Compound; Symmetry; Theory; Enthalpy of mixing ΔH_mix from the I41/amd end members ZrSiO4 and HfSiO4 [meV/atom]
tetragonal ZrHfSi2O8; I-4m2, no. 119; PBEsol; 0.502